First-principles data

| Crystal | Space group | Functional | Remark | Highest zone-center phonon [cm-1] |
|---|---|---|---|---|
| TeBr3 | Cm | PET-MAD-S 1.6+D3(BJ) (machine-learned potential) | without LO-TO splitting | 234 |